Calculations on a stack of α-In2Se3-type Ga2Se3 (fourfold side up), α-In2Se3-type Ga2Se3 (fourfold side down) and α-In2Se3-type Ga2Se3 (fourfold side down) (bottom to top) in AcBbA BcCaB CaAbC stacking (sites lettered from the bottom, anions in capitals) with rev-vdW-DF2 with spin-orbit coupling (remark: not checked against measurements; rough, as the gap is nearly or fully closed) yield a mean electrostatic potential at layer 2's atoms minus layer 1's (from the bottom) of 86.6 mV and a mean electrostatic potential at layer 3's atoms minus layer 2's (from the bottom) of -804.4 mV. With r²SCAN-D4//ωB97X-D3(BJ), we obtain for electron-impact ion-pair formation from gas-phase RuO2(OH)2 yielding RuO2(OH)⁺ and OH⁻ (remark: not checked against measurements) a thermochemical threshold energy at 0 K of 11.26 eV. Calculations on a surface Hf atom (bonded to 6 O, and to F of the adsorbate; 1.6 Å below the adsorbate-free surface's top heavy atom; one of 2 alike) beside intact adsorbed MoF6 on hydroxylated (-111) surface of monoclinic HfO2 with 2.3 terminal and 2.3 bridging OH groups per nm² (coverage 0.76 per nm²) with PBEsol ΔSCF on r²SCAN+rVV10 geometries (remark: its lab check passed, but had no case like this; partly dissociated, with a bond stretched by over 18%; less sure for a transition metal in a compound) yield a core-level Hf 4f7/2 binding-energy shift (relative to the substrate's own line) of 0.25 eV. Calculations on YRuGa3 in Pm-3m (r2SCAN structure) with HSE06 + Boltzmann transport with a constant mean free path (remark: not checked against measurements) yield a transverse orbital magnetoresistance Δρ/ρ (averaged over three axes, with field times mean free path at 100 T nm) of 2.3 %, a transverse orbital magnetoresistance Δρ/ρ (averaged over three axes, with field times mean free path at 1000 T nm) of 45 %, a longitudinal orbital magnetoresistance Δρ/ρ (averaged over three axes, with field times mean free path at 100 T nm) of 0.87 % and a longitudinal orbital magnetoresistance Δρ/ρ (averaged over three axes, with field times mean free path at 1000 T nm) of 12 %. Calculations on the dipolar dissociation (DD) channel e⁻ + MoCl3Br2 → Cl⁻ + [MoCl2Br2]⁺ + e⁻ (gas phase) with ωB97M-V//ωB97X-D3(BJ) (remark: not checked against measurements) yield a thermochemical threshold energy at 0 K of 6.88 eV. Calculations on bis(ethylcyclopentadienyl)ruthenium adsorbed on a full inhibitor layer of tris(dimethylamino)(methyl)silane (bound by SiMe(NMe2)3 + H* → SiC5H15N2* + C2H7N; 1.4 per nm²) on amorphous SiO2 with 4.1 OH per 100 Å² of surface (1.45 nm² cell, gas at 10 Pa) with transition-state theory on r²SCAN+rVV10 (remark: not checked against measurements; one patch of a glass that a learned potential made; the slab has a lower form; with estimated vibrations) yield a log10 of the equilibrium fractional coverage by the intact molecule, ignoring reactions (250 °C) of -6.5. Calculations on a chlorine interstitial defect (Cl_{i}) in 2H-molybdenum ditelluride with HSE06 (remark: a lower state may be missing; this method missed its lab check) yield a transition level above valence band (+1/-1) of 0.31 eV and a transition level below conduction band (+1/-1) of 0.90 eV. Calculations on the reaction Sc(C2H5)Cp2* → ScCp2* + C2H5* on Al/Sc-terminated Al3Sc(111) with rev-vdW-DF2 (remark: this method puts whole depositions too far uphill) yield a reaction energy (each species adsorbed separately) of -0.49 eV. With RPBE//rev-vdW-DF2, we obtain for the reaction SiBr* + H* → HBr* + Si* on Si-terminated Mo3Si(110) (remark: not checked against measurements) a reaction energy (each species adsorbed separately) of 0.88 eV. Calculations on an O atom (bonded to 3 In and 1 Zn; 3.98 Å from the defect) at an O vacancy holding two H (charge 0; as two H on metals; the missing O was bonded to 1 In, 1 Ga and 2 Zn; nearest metals Zn at 1.7 Å, Ga at 1.9 Å, Zn at 2.3 Å, In at 2.4 Å and Zn at 3.5 Å) in amorphous oxide with a metal composition of In:Ga:Zn = 1:3:2 with HSE06 on r²SCAN geometries (remark: such values missed their lab check; a learned potential made the glass) yield a quadrupole coupling C_Q of ¹⁷O of 1.90 MHz. Calculations on La on Zr's site in monoclinic ZrO2 in P21/c (in its lowest form at each charge) with r2SCAN (remark: not checked against measurements) yield a lowest principal value of the elastic dipole (positive if it expands the crystal) (charge -1, Fermi level at the valence band top) of 11.0 eV, a middle principal value of the elastic dipole (positive if it expands the crystal) (charge -1, Fermi level at the valence band top) of 18.4 eV and a highest principal value of the elastic dipole (positive if it expands the crystal) (charge -1, Fermi level at the valence band top) of 23.1 eV. Calculations on *Ni(CO)4 → *Ni(CO)3 + *CO on NiSi(111) (Ni/Si-terminated, Si precoverage 5.2 nm⁻²) (1.16 nm² cell) with harmonic transition-state theory on rev-vdW-DF2 (remark: this method missed its lab check on clean surfaces' barriers; the surface itself rearranges; an adsorbed state may be short-lived; the barrier may be far too high, as the top wasn't joined to the reactant; no saddle, as the path falls straight to the products) yield a log10 of the forward rate constant in s⁻¹ (200 °C) of 11.7, a log10 of the forward rate constant in s⁻¹ (300 °C) of 12.4 and a log10 of the forward rate constant in s⁻¹ (400 °C) of 12.8. With HSE06 at r²SCAN's lattice, we obtain for C on N's site in beta-Si3N4 in P63/m (charge 0, C3h symmetry, atom: the defect's C, with 3 Si as neighbours) a single-atom (Einstein) wavenumber (stiffest axis, with all other atoms held) of 908 cm-1. Calculations on the [1-10](221) symmetric tilt grain boundary in C11b-type MoSi2 with r2SCAN yield a radius of the largest interstitial hole, to the nearest nucleus of 2.07 Å. With B2GP-PLYP-D3(BJ)//ωB97X-D3(BJ), we obtain for the gas-phase ion-pair formation e⁻ + Rh(allyl)(CO) → Rh(CO)⁻ + allyl⁺ + e⁻ (remark: not checked against measurements) a thermochemical threshold energy at 0 K of 9.46 eV. Calculations on Ir on Ge's site in diamond-cubic Ge in Fd-3m (net spin 1 μB at charge 0 and 0 μB at charge -1) with DD-r²SCAN (remark: the spin is unsure) yield a transition level above valence band (0/-1) of 0.51 eV and a transition level below conduction band (0/-1) of 0.20 eV.